Computed values

HSE run on cassiterite (SnO2), Cr-on-Sn substitution, charge +1, spin 1/2, about D2h symmetry, nucleus: O with 1 Cr at 1.90 Å and 2 Sn at 2.12 to 2.14 Å, 1.9 Å from the atom with the most spin, mean of 4 alike (remark: the ground state is unsure) finished: net p spin on the atom (in its PAW sphere) = -0.058 electrons
r²SCAN run on Bi at a Σ17(530)[001] STGB of bcc Mo, lowest-energy site, one solute atom per 0.87 nm² finished: shortest Bi-Mo distance from the solute = 2.79 Å, Bader charge of the Bi solute = -0.31 e, Voronoi volume of the Bi solute = 19.1 Å³
r²SCAN run on zircon-type HfSiO4, defect pair of a F-on-O substitution and a N-on-O substitution, most stable configuration of each charge state (remark: the supercell may bias an open shell's anisotropy; not checked against measurements) finished: slope of the formation energy with tensile biaxial strain in the (001) plane (charge +1, Fermi level at the valence band top) = -68 meV/%, slope of the formation energy with tensile strain under uniaxial stress along [100] (charge +1, Fermi level at the valence band top, minimum over orientations) = -90 meV/%, slope of the formation energy with tensile strain under uniaxial stress along [100] (charge +1, Fermi level at the valence band top, maximum over orientations) = 25 meV/%
r²SCAN-D4//ωB97X-D3(BJ) run on gas-phase dissociative ionization e⁻ + WO2(NEt2)2 → WO2(NEt2)⁺ (rearranged) + NEt2 + 2 e⁻ (remark: not checked against measurements) finished: thermochemical threshold energy at 0 K = 11.49 eV
r²SCAN+rVV10 run on GeH4 adsorbed on hydroxylated monoclinic HfO2(001), with 7.6 bridging OH per nm², coverage 0.95 per nm², intact (remark: not checked against measurements) finished: adsorption energy (negative if bound) = -0.34 eV
optB88-vdW//rev-vdW-DF2 run on O2 on CH2CHCH2-precovered Rh(211) (2.8 CH2CHCH2/nm²), slab cell with a surface area of 1.07 nm² (remark: the same calculation in rev-vdW-DF2 missed its lab check on clean surfaces) finished: adsorption energy (negative if bound) = -2.00 eV
r²SCAN run on sinoite (Si2N2O), defect pair of a P-on-Si substitution and a P-on-Si substitution, charge 0, C1 symmetry, local vibrational mode: the highest of 2, mainly a stretch of N-P finished: share of the mode's kinetic energy (on an N 1.53 Å from the defect's P) = 0.73, share of the mode's kinetic energy (on the defect's P) = 0.18
r²SCAN run on bixbyite In2O3, Cr-on-In substitution, In site symmetry C2, defect charge 0, unpaired e⁻: 3 finished: distance from Cr to O (the 2 nearest O) = 2.03 Å, stretching force constant between Cr and O (the 2 nearest O) = 3.3 eV/Å², distance from Cr to O (the 3rd to 4th nearest O) = 2.07 Å, stretching force constant between Cr and O (the 3rd to 4th nearest O) = 2.2 eV/Å², distance from Cr to O (the 5th to 6th nearest O) = 2.08 Å, stretching force constant between Cr and O (the 5th to 6th nearest O) = 1.4 eV/Å²
harmonic transition-state theory on r²SCAN+rVV10//rev-vdW-DF2 run on elementary step (CH3)2NNH2* → N(CH3)2* + NH2* over Ir(111) in the presence of 7.8 preadsorbed CO species per nm², slab cell with a surface area of 1.03 nm² (remark: the same calculation in rev-vdW-DF2 missed its lab check on clean surfaces' barriers; the layer rearranges into a higher form than its reference, and a lower one may exist; any barrier to entering the layer is left out; may be too fast, as any rise to the separated fragments isn't counted) finished: log10 of the reaction probability per collision from the gas (300 °C, if the layer doesn't block it) = 0.0
ωB97M-V/SMD//B3LYP-D4 run on the first intermediate in the aqueous cleavage of the Al-O bond of Al(OH)2(H2O)-OSi(OH)3 (a cluster model of a silicate of Al) by NH3, 3 further explicit waters, etchant at 1 mol/L, a path on which the metal first binds the new group; at this point: with the bond whole and a new group other than water on the metal finished: Al-N Wiberg bond order (new bond) = 0.35
HSE06-D3(BJ)//r²SCAN+rVV10 run on α-cristobalite SiO2(101) at a hydroxyl coverage of 4.9 nm⁻² (one OH per silanol Si), reaction O-SiI3* + H2O → O-SiI2(OH)* + HI (co-reactant's ligand exchange; following O-H* + SiI4 → O-SiI3* + HI; the grafted Si is bonded to one O of the surface), A_cell = 1.63 nm² (remark: r2SCAN+rVV10 missed its lab check on barriers) finished: activation barrier (from the adsorbed state) = 0.91 eV, transition-state energy (relative to the separated reactants) = 0.16 eV, reverse barrier (from the adsorbed products) = 1.02 eV
PBEsol ΔSCF on r²SCAN+rVV10 geometries run on clean (10-10) surface of β-Si3N4, Cl atom (bonded to Si of the surface) of reacted BCl3 (split into BCl2 (on N) and Cl (on Si)), 0.76 nm⁻² coverage (remark: not checked against measurements; other products may be lower) finished: core-level Cl 2p3/2 binding-energy shift (relative to Cl bonded to B in gaseous BCl3) = -1.59 eV
HSE run on Al2SbAs (space group P-4m2, tetragonal), Au-on-Al substitution, ordered alloy finished: highest stable charge = 0.00 e
HSE run on V_O + N near the interface of a-HfO2 on a-In2O3, d_int = 1.0 Å (in a-HfO2, from interface #1) (remark: one site in one model; a metastable level; the defect moves or rebonds away from this site; includes a wider rearrangement of the stack; this method missed its lab check) finished: transition level above valence band of amorphous In2O3 (+4/+3) = 1.76 eV
r²SCAN run on amorphous Ga-Zn oxide (Ga:Zn = 2:1), Zn atom (with a share of the trapped electrons; neighbours O at 1.99 and 2.04 Å; nearest metal Zn at 2.38 Å; 2.75 Å from the defect) at interstitial H (charge -1; as a hydroxyl; nearest metals Ga at 2.4 Å, Zn at 2.6 Å, Zn at 2.7 Å, Zn at 3.1 Å and Ga at 3.2 Å) (remark: such values missed their lab check; a learned potential made the glass; metals trap two of the electrons) finished: quadrupole coupling C_Q of ⁶⁷Zn = 37.7 MHz, field-gradient asymmetry η = 0.39
LAK on r²SCAN geometries run on amorphous oxide with a metal composition of In:Ga:Zn = 2:1:3, Zn atom (bonded to 4 O at 1.94 to 2.17 Å), defect-free quenched configuration #7 (remark: such values missed their lab check; a learned potential made the glass) finished: quadrupole coupling C_Q of ⁶⁷Zn = 31.1 MHz
r²SCAN+rVV10 run on pristine GaN(10-10) after adsorption of 6.1 HBr/nm², 0.99 nm² slab cell (remark: from a provisional projection) finished: mean Br-Ga ICOHP (added Br bonded to 1 Ga) = -6.45 eV, mean Br-Ga bond order ICOBI (added Br bonded to 1 Ga) = 0.91
optB88-vdW//rev-vdW-DF2 run on reaction Ni(CH2CHCH2)(Cp)* → Ni(Cp)* + CH2CHCH2* on Ni/Si-terminated NiSi(111) precovered with 4.3 I per nm², slab cell with a surface area of 1.16 nm² (remark: the same calculation in rev-vdW-DF2 missed its lab check on clean surfaces' barriers; the layer rearranges into a higher form than its reference, and a lower one may exist) finished: activation barrier from the adsorbed reactant = 1.09 eV
DD-PBE0 on HSE06 geometries run on wurtzite AlN (space group P63mc), Sc on Al's site next to interstitial N, charge +1, spin 1, about Cs symmetry, nucleus: N with 1 N at 1.26 Å, 1 Al at 1.83 Å and 1 Sc at 2.14 Å, part of the defect and with the most spin finished: isotropic ¹⁴N hyperfine coupling a = 12.2 MHz, axial ¹⁴N hyperfine coupling b (A∥ = a + 2b) = -12.9 MHz, quadrupole coupling eQVzz/h of ¹⁴N = -0.93 MHz, net spin on the atom (in its Voronoi cell) = 0.916 electrons
optB88-vdW//rev-vdW-DF2 run on hydrogen atom adsorbed on Al/Ni-terminated NiAl (110) with a prior H coverage of 10.7 per nm², slab cell with a surface area of 0.94 nm² (remark: the same calculation in rev-vdW-DF2 missed its lab check on clean surfaces) finished: formation energy (against H2(g)) = 0.04 eV, change in adsorption energy from the clean surface (positive if weaker) = 0.29 eV
rev-vdW-DF2 run on the reaction MoCl4* + SiI3* → MoCl3* + SiClI3* on Mo/Si-terminated tetragonal MoSi2(110) (remark: this method missed its lab check) finished: activation barrier from the separately adsorbed reactants = 1.33 eV
r²SCAN run on WSi2 (space group I4/mmm), Bi on Si's site finished: Bader charge of Bi = 0.01 e, magnetic moment of Bi = 0 μB, relaxation volume = 13.5 Å³, shortest Bi-W distance = 2.67 Å, shortest Bi-Si distance = 2.73 Å
RPBE//rev-vdW-DF2 run on reaction ScCp2Cl* → Sc(cyclo[CCHCHCHCH])CpCl* + H* on Al/Sc-terminated Al3Sc(111) precovered with 10.3 H per nm², slab cell with a surface area of 2.03 nm² finished: energy of the transition state less that on the clean surface, both relative to the gas = 0.77 eV
BEEF-vdW + harmonic transition-state theory on rescaled rev-vdW-DF2 geometries and vibrations run on outward diffusion of F at the Sc-terminated ScSi(010) surface, axes c < a < b, the most weakly bound atom of an adsorbed layer of 10.3 F atoms/nm² (6 per cell), with the others left on the surface, from its most stable site 2.15 to 4.3 Å deep to that up to 2.15 Å deep (remark: not checked against measurements; a whole plane shifted sideways, so it may depend on the slab's size; the saddle leads to a state with a displaced host atom; the saddle leads to a state with another adatom moved) finished: log10 of the rate constant in s⁻¹ (200 °C) = 1.7, log10 of the rate constant in s⁻¹ (300 °C) = 3.7, log10 of the rate constant in s⁻¹ (400 °C) = 5.1
HSE run on an O vacancy near the interface of ZrO2/SiO2 on Si(001), 1.8 Å into the amorphous ZrO2 from interface 3, the second interface of SiO2 with ZrO2, at a site bonded to 3 Zr (remark: one site in one model) finished: net spin moment (charge state +2) = 0.00 μB, shortest distance across the vacancy, Zr-Zr (charge state +2) = 3.51 Å
GGA-PBEsol run on θ-Al2O3 (space group C2/m, monoclinic), defect pair of a Zn-on-Al substitution and an Al monovacancy, at the global minimum of its migration energy profile (remark: the pair may not be bound; a rival form or path lies close; not checked against measurements) finished: relaxation volume (charge -4, Fermi level at the valence band top) = 5.8 Å³, relaxation volume (charge -4, Fermi level at the conduction band bottom) = -22.9 Å³
LAK with a full core hole on r²SCAN geometries run on amorphous indium gallium oxide with an atomic In:Ga ratio of 1:1, O atom (neighbours Ga at 1.84 Å (which has 4 O), In at 2.09 Å (5 O), Ga at 2.19 Å (5 O)), quenched sample no. 8, free of defects, convolved with a 1 eV broadening function, energies calibrated on the observed peak of ZnO (remark: such values missed their lab check; a learned potential made the glass) finished: peak energy of the O K-edge absorption (5th of 5 peaks) = 546.8 eV
LDA run on Be-substituted wurtzite ZnO (8.33% cation-site substitution), (0001) film, equibiaxial strain +3%, one SQS realization (Zn44Be4O48), single polarization domain (remark: not checked against measurements) finished: piezoelectric constant e33 = 1.76 C/m², piezoelectric constant e31 = -0.43 C/m², piezoelectric constant e15 = -0.40 C/m², piezoelectric constant e31,f of a clamped film = -1.46 C/m²
HSE run on rhombohedral TiBaO3 (space group R3m, rhombohedral), Ag-on-Ba substitution, atoms exchanged with reservoirs of the pure elements (remark: not checked against measurements) finished: formation energy with Fermi level in mid gap = 6.66 eV, most stable charge with Fermi level in mid gap = -1 e, formation energy with Fermi level at valence band top (charge +1) = 6.89 eV, formation energy with Fermi level at valence band top (charge -1) = 8.74 eV
LAK with a full core hole on r²SCAN geometries run on amorphous In-Ga oxide (In:Ga = 1:2), O atom (neighbours Ga at 1.85 Å (which has 4 O), Ga at 1.92 Å (4 O), Ga at 1.94 Å (5 O)), defect-free, quenched sample 6, 1 eV broadening, energy scale calibrated to ZnO's measured peak (remark: such values missed their lab check; a learned potential made the glass) finished: onset of the O K-edge absorption (where the cross-section reaches 0.25 Mb) = 532.66 eV, centroid of the O K-edge absorption (over 528 to 548 eV) = 539.00 eV, peak energy of the O K-edge absorption (1st of 4 peaks) = 534.2 eV, peak energy of the O K-edge absorption (2nd of 4 peaks) = 537.9 eV, peak energy of the O K-edge absorption (3rd of 4 peaks) = 542.0 eV, peak energy of the O K-edge absorption (4th of 4 peaks) = 544.0 eV
LAK on r²SCAN geometries run on amorphous In-Ga oxide (In:Ga = 1:5), Ga atom (bonded to 4 O at 1.82 to 1.91 Å), defect-free, quenched sample 6 (remark: such values missed their lab check; a learned potential made the glass) finished: quadrupole coupling C_Q of ⁷¹Ga = -10.1 MHz
PBEsol at r²SCAN's lattice run on monoclinic ZrO2, defect pair of a C-on-O substitution and a La-on-Zr substitution, q = -1, 4-coordinate O site, point group C1 finished: bond length C-O (at the defect) = 1.515 Å